Calculated properties

crystal	space group	system	functional	remark	result	measured
elementary step Mo(C2H4)F5* + * → MoF5* + C2H4* on Mo(110)	-	-	optB88-vdW//rev-vdW-DF2	this method puts whole depositions too far uphill	ΔE of reaction with adsorbates at infinite separation -1.34 eV	-
amorphous In-Zn-O with In:Zn = 2:1	-	O atom (bonded to 2 In and 2 Zn; 3.85 Å from the defect) at an O vacancy holding one H (charge -1; as H on metal; the missing O was bonded to 3 In and 1 Zn; nearest metals Zn at 1.8 Å, In at 1.8 Å, In at 2.2 Å, Zn at 2.9 Å and In at 3.2 Å)	HSE06 on r2SCAN geometries	such values missed their lab check; a learned potential made the glass; it may ionize in a larger cell; metals trap two of the electrons, and in HSE06 such forms are almost never as stable as charge +1	electric quadrupole coupling constant C_Q of the O-17 nucleus 2.33 MHz	-
the aqueous equilibrium [VOF4(H2O)]⁻ ⇌ [VOF4(OH)]²⁻ + H⁺	-	-	LC-ωPBE-D3(BJ)/SMD//B3LYP-D4 with no outer waters and a literature proton hydration energy	the same calculation in ωB97M-V/SMD missed its lab check; the method's mean absolute error on like measurements is 4.1 log units	acidity constant pK_a at 25 °C 15.5	-
bare W(110) surface	-	reaction C5H13O2Si* + H2 → C5H14O2Si + H* at a full inhibitor layer of trimethoxy(propyl)silane (bound by Si(nPr)(OMe)3 → SiC5H13O2* + CH2O* + ½ H2; 2.0 per nm²), lateral cell area 1.48 nm², under 10 Pa of gas	transition-state theory on optB88-vdW//r2SCAN+rVV10	r2SCAN+rVV10 missed its lab check on layers' densities and losses; a higher saddle may lie on the way; the loss may only thin the layer; the reference surface relaxed to a lower form	log10 of the net rate per site in s⁻¹ at 150 °C, for this reaction in the absence of competing ones -5.9; log10 of the net rate per site in s⁻¹ at 250 °C, for this reaction in the absence of competing ones -2.5; log10 of the net rate per site in s⁻¹ at 350 °C, for this reaction in the absence of competing ones -0.5; log10 of the net rate per site in s⁻¹ at 450 °C, for this reaction in the absence of competing ones 0.8	-
H/Si(110) (1 H on each first-layer Si)	-	MoO2Cl2 adsorbed, lateral cell area 1.25 nm², under 10 Pa of gas	transition-state theory on HSE06-D3(BJ)//r2SCAN+rVV10	not checked against measurements	log10 of the equilibrium fractional coverage by the intact molecule at 250 °C, ignoring reactions -8.2	-
solid C8H18Br4Si2 (SMILES CC(C)(C)[Si](Br)(Br)[Si](Br)(Br)C(C)(C)C)	-	molecular solid crystallizing in P-1, primitive cell containing 1 formula unit	PBE0-D4//rev-vdW-DF2	the same calculation in rev-vdW-DF2 missed its lab check on differences between like compounds; melting and decomposition are ignored; a very soft mode may overstate the entropy and pressure	log10 of the vapor pressure in Pa at 25 °C 0.2; log10 of the vapor pressure in Pa at 75 °C 2.5; log10 of the vapor pressure in Pa at 125 °C 4.1; log10 of the vapor pressure in Pa at 175 °C 5.4; sublimation temperature at 1 Torr vapor pressure 340 K	-
Ni3P	I-4	-	DFT (r2SCAN)	-	length of lattice vector a 8.868 Å; lattice parameter c 4.326 Å	a = 8.954, c = 4.386 Å (tI32)
an isolated pair of neutral P and Hf atoms	-	lowest electronic state found, relative to the separate atoms	scalar-relativistic PBE0	not checked against measurements; lacks spin-orbit coupling, which matters here	interaction energy at a separation of 0.9 Å 190.6 eV; interaction energy at a separation of 1 Å 120.1 eV; interaction energy at a separation of 1.1 Å 75.91 eV; interaction energy at a separation of 1.2 Å 48.56 eV; interaction energy at a separation of 1.3 Å 31.24 eV; interaction energy at a separation of 1.4 Å 19.40 eV	-